Compound  Space group  System  Theory  Result
Pd3PtRu2Si3  Amm2, orthorhombic  +2% (001) biaxial strain  DFT (PBEsol)  longest distance from Pt to its first shell of neighbours 2.981 Å; strain normal to the (001) plane -2.658 %
CoPdPt2Si4  Pm, monoclinic  +1% (100) biaxial strain  DFT (PBE)  longest distance from Pt to its first shell of neighbours 2.977 Å; strain normal to the (100) plane -0.831 %
PtSiZr  Pnma, orthorhombic  -1.5% (001) biaxial strain  DFT (PBEsol)  longest distance from Pt to its first shell of neighbours 2.514 Å; strain normal to the (001) plane 1.101 %
PtCuSn2  Pnnm  -1.5% biaxial strain in the (001) plane  DFT (PBE)  longest distance from Pt to its first shell of neighbours 2.765 Å
Fe2Ni8PdPt  Pm, monoclinic  -1.5% [001] uniaxial strain  DFT (PBE)  longest distance from Pt to its first shell of neighbours 2.697 Å; mean transverse strain 0.547 %
LiPt4Au2Cd  Pmmm  -1.2% biaxial strain in the (001) plane  DFT-LDA  longest distance from Pt to its first shell of neighbours 2.862 Å; strain normal to the (001) plane 1.714 %
ZrPt2NiGe4  Pm  +1% uniaxial strain along [010]  DFT (PBEsol)  longest distance from Pt to its first shell of neighbours 3.060 Å; mean transverse strain -0.362 %
VPt2Se6  C2/m  -3% biaxial strain in the (001) plane  PBE+D3(BJ)  longest distance from Pt to its first shell of neighbours 2.537 Å; strain normal to the (001) plane 3.813 %
AgPt3  Cmmm, orthorhombic  -1% [001] uniaxial strain  DFT (PBEsol)  longest distance from Pt to its first shell of neighbours 2.796 Å; mean transverse strain 0.317 %
PtSn4  Ccce, orthorhombic  -  r2SCAN meta-GGA  longest distance from Pt to its first shell of neighbours 2.816 Å
Ge2Pt3  Cmcm, orthorhombic  +1.2% [010] uniaxial strain  DFT (PBEsol)  longest distance from Pt to its first shell of neighbours 2.942 Å; mean transverse strain -0.467 %
Fe7Pt8Ni  Cmmm  at 16 GPa  DFT (PBEsol)  longest distance from Pt to its first shell of neighbours 2.642 Å; change in volume -5.735 %
PtCu5  Cmmm  +2% uniaxial strain along [001]  r2SCAN meta-GGA  longest distance from Pt to its first shell of neighbours 2.625 Å; mean transverse strain -0.778 %
Cd4Pt3  C2/m, monoclinic  -0.5% (001) biaxial strain  DFT (PBE)  longest distance from Pt to its first shell of neighbours 2.865 Å; strain normal to the (001) plane 0.525 %
PtNiSi2  Pmn21  -  DFT (PBE)  longest distance from Pt to its first shell of neighbours 2.837 Å
Pd2NiPtGe4  Pm  -0.8% biaxial strain in the (001) plane  DFT (PBEsol)  longest distance from Pt to its first shell of neighbours 2.947 Å; strain normal to the (001) plane 0.978 %
LaPt4Si4Y  Cmmm, orthorhombic  +0.5% [100] uniaxial strain  r2SCAN meta-GGA  longest distance from Pt to its first shell of neighbours 2.738 Å; mean transverse strain -0.212 %
TiPt2NiSi4  Pm  -2% uniaxial strain along [010]  DFT (PBE)  longest distance from Pt to its first shell of neighbours 2.956 Å; mean transverse strain 0.730 %
Co2IrPt  C2/m, monoclinic  +1% (001) biaxial strain  DFT (PBEsol)  longest distance from Pt to its first shell of neighbours 2.672 Å; strain normal to the (001) plane -0.753 %
Cs2Pt3S2Se2  Fmm2  -  DFT (PBEsol)  longest distance from Pt to its first shell of neighbours 2.466 Å
Fe2NiPt  Pmmm, orthorhombic  +0.8% (010) biaxial strain  DFT (PBEsol)  longest distance from Pt to its first shell of neighbours 2.630 Å; strain normal to the (010) plane -0.880 %
Co3Fe2Pt  Cmmm, orthorhombic  -1% [001] uniaxial strain  DFT (PBEsol)  longest distance from Pt to its first shell of neighbours 2.868 Å; mean transverse strain 0.390 %
PtSi4Ti3  Pm, monoclinic  +0.75% (010) biaxial strain  DFT (PBE)  longest distance from Pt to its first shell of neighbours 2.882 Å; strain normal to the (010) plane -0.667 %
Ag6Cu8NiPt  Pm, monoclinic  -2.4% (010) biaxial strain  DFT (PBEsol)  longest distance from Pt to its first shell of neighbours 2.783 Å; strain normal to the (010) plane 2.847 %